SiPh(OMe)3 adsorbed on Si(100)-(2×1), with one OH and one H on each dimer, and every OH on the same side of the row, coverage 0.42 per nm², intact by rev-vdW-DF2//r²SCAN+rVV10 (remark: not checked against measurements) → E_ads (negative for stable adsorption) -0.87 eV
CO adsorbed on bare GaAs(110), coverage 0.74 per nm², intact by RPBE-D3//r²SCAN+rVV10 (remark: the same calculation in r2SCAN+rVV10 missed its lab check) → E_ads (negative for stable adsorption) -0.32 eV
SiCl4/a-HfO2 (6.7 F nm⁻²), associative (non-dissociative) adsorption at 0.84 nm⁻² by HSE06-D3//r²SCAN+rVV10 (remark: not checked against measurements; one small patch, and a learned potential made the glass; the surface is metastable, as it has a lower form; at best metastable, as a reacted form is lower in r2SCAN+rVV10) → E_ads (negative for stable adsorption) -0.94 eV
B2H6 adsorbed on Si0.5Ge0.5(100)-(2×1), with one H on each dimer atom, coverage 0.82 per nm², intact by ωB97M-V//r²SCAN+rVV10 (remark: not checked against measurements; one random arrangement of the alloy) → E_ads (negative for stable adsorption) -0.27 eV
SiHCl3 on Rh(211) by rev-vdW-DF2 (remark: this method missed its lab check; some starts fell apart, so it may be short-lived) → adsorption energy (negative values indicate binding) -0.93 eV, ΔEf (vs. HCl(g), SiH4(g), H2(g)) -3.35 eV
SiMeCl3 adsorbed on hydroxylated anatase TiO2(001), with 4.7 terminal OH per nm², associative (non-dissociative) adsorption at 0.78 nm⁻² by HSE06-D3//r²SCAN+rVV10 (remark: not checked against measurements; the real surface's reconstruction is left out) → E_ads (negative for stable adsorption) -0.90 eV
SiCl3N(CH3)2(ads) on NiSi(111) with Ni/Si termination by optB88-vdW//rev-vdW-DF2 (remark: the same calculation in rev-vdW-DF2 missed its lab check) → adsorption energy (negative values indicate binding) -0.81 eV, E_f vs. CH4(g), NH3(g), SiH4(g), HCl(g) and H2(g) -2.02 eV
atomic F adsorbed on InP(100)-(2×2), ending in P dimers with one H each, 0.72/nm² coverage by r²SCAN+rVV10 (remark: not checked against measurements; a bond of the surface opens) → E_ads (negative for stable adsorption) -3.41 eV, binding energy relative to ½ F2 (negative = more stable than ½ F2) -2.55 eV